Computed values

| Crystal | Case | Method | Remark | Static dielectric constant perpendicular to c at fixed strain | Static dielectric constant along c at fixed strain |
|---|---|---|---|---|---|
| wurtzite AlN with Y on 25% of the cation sites, with the dopants filling adjacent basal planes in turn | stress-free, Al36Y12N48 cell | r2SCAN+rVV10 | the cell is held, and may deform if free | 10.69 | 10.11 |
| wz-ZnO with a cation-site Be concentration of 8.33% | (0001) layer biaxially strained by -3%, one Zn44Be4O48 quasirandom cell, no configurational averaging | r²SCAN | not checked against measurements | 8.28 | 9.01 |
| wz-ZnO with a cation-site Cd concentration of 50% | zero external stress, random alloy modelled by one Zn24Cd24O48 SQS | r²SCAN | not checked against measurements; the gap is narrow, which makes responses unsure | 10.78 | 11.67 |
| wz-Zn0.67Mg0.33O with a cation-site Ca concentration of 8.33% | zero external stress, random alloy modelled by one Zn28Mg16Ca4O48 SQS | HSE06 | not checked against measurements | 7.07 | 8.30 |
| wz-Al0.67Sc0.33N with a cation-site Y concentration of 16.7% | (0001) layer biaxially strained by -3%, one Al24Sc16Y8N48 quasirandom cell, no configurational averaging | r²SCAN | not checked against measurements | 10.51 | 13.35 |
| wurtzite GaN co-doped with Be (25% of cation sites) and Sn (25% of cation sites) | zero external stress, random alloy modelled by one Ga24Be12Sn12N48 SQS | r²SCAN | not checked against measurements | 11.60 | 12.89 |
| P6_3mc AlN | at the equilibrium lattice parameters | LDA | - | 8.05 | 9.53 |
| wz-AlN with a cation-site B concentration of 8.33% | (0001) layer biaxially strained by -2%, one Al44B4N48 quasirandom cell, no configurational averaging | r²SCAN | not checked against measurements | 7.78 | 9.46 |
| wz-GaN with a cation-site Fe concentration of 8.33% | zero external stress, random alloy modelled by one Ga44Fe4N48 SQS | r²SCAN | not checked against measurements | 10.09 | 11.20 |
| cation-substituted wurtzite AlN with 12.5 Mg and 12.5 Hf atoms per 100 cation sites and the dopants filling whole columns normal to the basal plane | σ = 0, Al36Mg6Hf6N48 supercell | PBEsol | - | 9.00 | 12.65 |
| wurtzite GaN co-doped with Zn (8.33% of cation sites) and Hf (8.33% of cation sites) | (0001) layer biaxially strained by -2%, one Ga40Zn4Hf4N48 quasirandom cell, no configurational averaging | PBEsol | not checked against measurements | 10.29 | 12.29 |
| wz-AlN with a cation-site Er concentration of 25% | zero external stress, random alloy modelled by one Al36Er12N48 SQS | LDA | - | 9.73 | 12.41 |